First-principles data

When C$_{7}$H$_{6}$BrNO (space group P2$_{1}$2$_{1}$2$_{1}$, orthorhombic) is calculated with r²SCAN+rVV10, the 2p-projected electron count per N site in the occupied bands is 3.2, the mean energy of the filled nitrogen 2p states measured from the valence band edge is -4.50 eV, the 4p-projected electron count per Br site in the occupied bands is 5.0 and the mean energy of the filled bromine 4p states measured from the valence band edge is -2.64 eV.
When HfTeSe$_{4}$ (space group P2/m, monoclinic) is calculated with r²SCAN+rVV10, the shear modulus of elasticity is 20.9 GPa, the E is 51.4 GPa, the Poisson ratio (ν) is 0.23, the ρ$_{calc}$ is 6.43 g cm⁻³, the modulus of hydrostatic compression is 25.8 GPa and the universal elastic anisotropy (A$_{U}$) is 3.7.
When Ca6N3HBr2 (space group P-3m1) is calculated with r2SCAN, the mean Bader charge on calcium atoms is 1.43 e, the mean Bader charge on nitrogen atoms is -2.03 e, the mean Bader charge on hydrogen atoms is -0.82 e and the mean Bader charge on bromine atoms is -0.84 e.
When Au$_{3}$PtBa$_{2}$Sb$_{4}$ (space group P$\bar{4}$m2, tetragonal) is calculated with r²SCAN+rVV10, the real part of the dielectric constant at a wavelength of 633 nm is 2.4 and the imaginary part of the dielectric constant at a wavelength of 633 nm is 15.
When CrBa$_{2}$O$_{5}$ (space group C2/m, monoclinic) is calculated with r2SCAN, the mean Bader charge on barium atoms is 1.58 e, the mean Bader charge on chromium atoms is 2.17 e and the mean Bader charge on oxygen atoms is -1.07 e.
We ran r2SCAN on Mn2WGe (space group I4/mmm) and found that its Mn spin moment magnitude (with SOC) is 3.33 μ_B.
When Ir$_{3}$CaSi$_{2}$ (space group Imma, orthorhombic) is calculated with r2SCAN, the minimum Ir–Si interatomic distance is 2.41 Å and the minimum Ca–Ir interatomic distance is 3.13 Å.
When SrMgPt2Ge2 (space group P-3m1) is calculated with r2SCAN, the L* is 79, the a* coordinate in CIELAB color space is 3, the yellowness (b*) is 19 and the C* value in CIELAB color space is 19.
We ran r²SCAN+U on Co3Cr3Sb2O16 (space group P1) and found that its DOS effective mass m$_{d}$* of the conduction band is 7.0 m0, its effective density of states at the conduction band edge at 300 K is 4.6e+20 cm⁻³, its energy difference from the first conduction band to the next with the same spin is 0.01 eV, its absolute energy difference between the majority- and minority-spin conduction band edges is 0.56 eV, its effective mass of a hole (m*$_{h}$) is 5.2 m0 and its density of states effective mass of holes is 5.5 m0.
We ran r2SCAN on Au$_{2}$NiTa (space group P4mm, tetragonal) and found that its electronic density of states N(E$_{F}$) with SO coupling is 0.63 per eV per atom.
We ran HSE06 on KLiZn2O3 (space group P42/mnm) and found that its calculated minimum vertical gap between the valence and conduction bands is 3.60 eV and its calculated band gap including spin-orbit coupling is 3.59 eV.
When In$_{2}$Au$_{2}$Ba (space group I4/mmm, tetragonal) is calculated with r2SCAN, the distance between nearest gold atoms is 2.83 Å, the minimum Au–In interatomic distance is 2.84 Å and the minimum Ba–Au interatomic distance is 3.57 Å.
We ran r2SCAN on Hf2ZrRhAu2Al3 (space group Amm2) and found that its formation enthalpy is -0.79 eV atom⁻¹.
When AuPd$_{6}$As (space group C2/m, monoclinic) is calculated with r2SCAN, the unscreened Drude ħω_p is 4.63 eV, the minimum principal-axis bare plasma energy ħω_p,min is 4.29 eV, the localized surface plasmon resonance quality factor −ε$_{1}$/ε$_{2}$ at 633 nm is 0.48, the solar absorptivity of the opaque material is 34 %, the visible transmittance T$_{vis}$ at a film thickness of 10 nm is 27 % and the spectral extent of optical hyperbolicity is 0.00 eV.
We ran r2SCAN on Fe2PdAl2B2 (space group Cmmm) and found that its calculated VBM–CBM gap is 0.00 eV.
We ran r2SCAN on Sr2Ru2GeSi (space group P4mm) and found that its 3p-projected electron count per Si site in the occupied bands is 3.0 and its barycentre of the filled part of the Si 3p band referenced to the Fermi energy is -3.08 eV.